Calculations on BaSrBiNbO6 [I-4] with LDA (VWN) (remark: doubtful: it includes the strain energy of another functional's geometry) yield an energy of mixing from Ba2BiNbO6 and Sr2BiNbO6 in the I4/m structure of -0.037 meV/atom.